compound, symmetry, theory, mean atomic volume [A^3/atom]
PbB2Se4, I422, hybrid DFT (HSE06), 22
L11 CuNi, R-3m, revTPSS, 11
YSe2, C2/m, DFT (r2SCAN), 28
CoZrGe, Pnma, DFT (r2SCAN), 16